Crystal & Symmetry & System & experiment & Method & Remark & Result \\
\hline
Pd5P & C2/m & - & - & DFT-PBEsol & - & density ρ 10.94 g/cm3; average nearest-neighbor distance 2.350 angstrom; lattice parameter a 5.450 angstrom; b 7.775 angstrom; unit cell dimension c 8.252 angstrom; β (conventional cell) 102.2 deg \\
Zn2Co3Nb & P4/mmm & - & - & DFT-r2SCAN & - & density ρ 8.610 g/cm3; average nearest-neighbor distance 2.546 angstrom; lattice parameter a 2.986 angstrom; unit cell dimension c 8.659 angstrom; mean distance between the cobalt site and the 12 closest atoms 2.680 angstrom \\
Al2Ga2N3Sb & Cm & - & - & DFT-r2SCAN & - & density ρ 4.426 g/cm3; average nearest-neighbor distance 1.988 angstrom; lattice parameter a 12.95 angstrom; b 3.247 angstrom; unit cell dimension c 6.986 angstrom; β (conventional cell) 114.1 deg \\
InAl3La4 & C2/m & - & - & DFT-r2SCAN & - & density ρ 5.681 g/cm3; average nearest-neighbor distance 3.036 angstrom; lattice parameter a 7.895 angstrom; b 9.482 angstrom; unit cell dimension c 5.868 angstrom; β (conventional cell) 90.41 deg \\
Na4TeO5 & I4 & - & - & DFT-r2SCAN & - & density ρ 3.935 g/cm3; average nearest-neighbor distance 2.059 angstrom; lattice parameter a 7.235 angstrom; unit cell dimension c 4.830 angstrom; mean distance between the sodium site and the 6 closest atoms 2.424 angstrom \\
MnMoBr5 & C2/c & - & - & DFT-r2SCAN & - & density ρ 4.117 g/cm3; average nearest-neighbor distance 2.532 angstrom; lattice parameter a 10.04 angstrom; b 10.09 angstrom; unit cell dimension c 10.10 angstrom; β (conventional cell) 119.7 deg \\
FePt & Pm-3m & - & FePt (tetraferroplatinum, P4/mmm): density = 15.07 g/cm³ & DFT-PBEsol & not the ground state & density ρ 15.12 g/cm3; average nearest-neighbor distance 2.616 angstrom; lattice parameter a 3.020 angstrom; mean distance between the platinum site and the 8 closest atoms 2.616 angstrom \\
TaO3 & Pm-3m & - & - & DFT-r2SCAN & - & density ρ 6.274 g/cm3; average nearest-neighbor distance 1.964 angstrom; lattice parameter a 3.928 angstrom; mean distance between the tantalum site and the 6 closest atoms 1.964 angstrom \\
InCaF6 & Fm-3m & +1.5% biaxial strain parallel to (001) & - & DFT-r2SCAN & - & density ρ 2.696 g/cm3; average nearest-neighbor distance 2.102 angstrom; minimum first-shell coordination distance d_min of Ca 2.238 angstrom; longest Ca–X distance (X = first-shell neighbor) 2.291 angstrom; strain perpendicular to the (001) plane -0.375 % \\
AlVLa2O6 & P4/mmm & - & - & DFT-r2SCAN & - & density ρ 6.599 g/cm3; average nearest-neighbor distance 2.052 angstrom; lattice parameter a 5.473 angstrom; unit cell dimension c 3.795 angstrom; mean distance between the vanadium site and the 6 closest atoms 1.958 angstrom \\
Ru3Ir2Co2 & R-3m & - & - & DFT-PBEsol & - & density ρ 14.86 g/cm3; average nearest-neighbor distance 2.575 angstrom; lattice parameter a 2.647 angstrom; unit cell dimension c 44.51 angstrom; mean distance between the iridium site and the 12 closest atoms 2.648 angstrom \\
Pt2V2Se5Te3 & P3m1 & - & - & rVV10 & - & density ρ 7.390 g/cm3; average nearest-neighbor distance 2.631 angstrom; lattice parameter a 3.789 angstrom; unit cell dimension c 22.95 angstrom; mean distance between the vanadium site and the 6 closest atoms 2.672 angstrom \\
Y2SiSe & R-3m & - & - & DFT-r2SCAN & - & density ρ 4.747 g/cm3; average nearest-neighbor distance 2.892 angstrom; lattice parameter a 4.111 angstrom; unit cell dimension c 20.43 angstrom; mean distance between the yttrium site and the 6 closest atoms 2.922 angstrom \\
AgNCO & R3m & - & - & DFT-r2SCAN & - & density ρ 4.178 g/cm3; average nearest-neighbor distance 1.491 angstrom; lattice parameter a 3.661 angstrom; unit cell dimension c 15.39 angstrom; mean distance between the silver site and the 6 closest atoms 2.529 angstrom \\
AlNi5Re & P4/mmm & - & - & DFT-PBEsol & - & density ρ 9.780 g/cm3; average nearest-neighbor distance 2.463 angstrom; lattice parameter a 3.518 angstrom; unit cell dimension c 6.951 angstrom; mean distance between the rhenium site and the 12 closest atoms 2.491 angstrom \\
YZn2 & Fd-3m & - & - & DFT-PBEsol & - & density ρ 6.640 g/cm3; average nearest-neighbor distance 2.843 angstrom; lattice parameter a 7.603 angstrom; mean distance between the yttrium site and the 16 closest atoms 3.187 angstrom \\
Al4Rh2Mn & R-3m & - & - & DFT-PBEsol & - & density ρ 6.027 g/cm3; average nearest-neighbor distance 2.502 angstrom; lattice parameter a 4.195 angstrom; unit cell dimension c 19.99 angstrom; mean distance between the rhodium site and the 11 closest atoms 2.643 angstrom \\
AlCo7Nb3Ti & R3m & - & - & DFT-PBEsol & - & density ρ 8.534 g/cm3; average nearest-neighbor distance 2.438 angstrom; lattice parameter a 4.763 angstrom; unit cell dimension c 22.76 angstrom; mean distance between the aluminum site and the 6 closest atoms 2.373 angstrom \\
CrCu2Cl6 & R3 & - & - & r2SCAN+D3(BJ) & - & density ρ 3.418 g/cm3; average nearest-neighbor distance 2.212 angstrom; lattice parameter a 6.164 angstrom; unit cell dimension c 17.35 angstrom; mean distance between the chromium site and the 6 closest atoms 2.353 angstrom \\
NbSe2 & Pa-3 & - & NbSe2 (P63/mmc): density = 6.28 g/cm³ & r2SCAN+D3(BJ) & - & density ρ 6.470 g/cm3; average nearest-neighbor distance 2.610 angstrom; lattice parameter a 6.362 angstrom; minimum nearest-neighbour distance for Nb 2.610 angstrom \\
V2GaScO8 & P-1 & - & - & DFT-r2SCAN & - & density ρ 4.667 g/cm3; average nearest-neighbor distance 1.812 angstrom; lattice parameter a 4.624 angstrom; b 5.481 angstrom; unit cell dimension c 9.728 angstrom; mean distance between the scandium site and the 6 closest atoms 2.152 angstrom \\
Ni3Fe5 & Cmmm & - & - & DFT-r2SCAN & - & density ρ 8.285 g/cm3; average nearest-neighbor distance 2.476 angstrom; lattice parameter a 6.803 angstrom; b 7.346 angstrom; unit cell dimension c 3.652 angstrom; mean distance between the iron site and the 12 closest atoms 2.533 angstrom \\
Hg3SnS4 & P-43m & +2% biaxial strain parallel to (001) & - & DFT-HSE06 & - & density ρ 6.285 g/cm3; average nearest-neighbor distance 2.611 angstrom; minimum first-shell coordination distance d_min of Sn 2.763 angstrom; longest Sn–X distance (X = first-shell neighbor) 2.763 angstrom; strain perpendicular to the (001) plane -3.131 % \\
Ta2GaAlO8 & Cm & - & - & DFT-r2SCAN & - & density ρ 6.680 g/cm3; average nearest-neighbor distance 1.880 angstrom; lattice parameter a 12.32 angstrom; b 3.801 angstrom; unit cell dimension c 6.539 angstrom; β (conventional cell) 107.7 deg \\